low-cristobalite SiO2(101) carrying 4.9 single (Q³) SiOH groups per 100 Å², reaction La-O-H* + InMe3 → La-O-InMe2* + CH4 (next cycle's ligand exchange; following O-H* + LaCp3 → O-La(C5H5)2* + CpH and then O-La(C5H5)2* + H2O → O-La(C5H5)(OH)* + CpH and then O-La(C5H5)(OH)* + H2O → O-La(OH)2* + CpH; the grafted La is bonded to two O and two OH of the surface), lateral cell size 1.63 nm²
functional: transition-state theory on rev-vdW-DF2//r2SCAN+rVV10
remark: r2SCAN+rVV10 missed its lab check on barriers; a higher saddle may lie on the way; the reference surface relaxed to a lower form; the starting fragment isn't quite the equation's
log10 of the rate of crossing the barrier in s⁻¹ (from the gas at 1 Torr, per free site, 200 °C): 2.7
log10 of the rate of crossing the barrier in s⁻¹ (from the gas at 1 Torr, per free site, 300 °C): 2.3
log10 of the rate of crossing the barrier in s⁻¹ (from the gas at 1 Torr, per free site, 400 °C): 2.0
log10 of the rate constant of crossing the barrier in s⁻¹ (from the adsorbed state, 100 °C): 1.5
log10 of the rate constant of crossing the barrier in s⁻¹ (from the adsorbed state, 200 °C): 3.6
log10 of the rate constant of crossing the barrier in s⁻¹ (from the adsorbed state, 300 °C): 5.0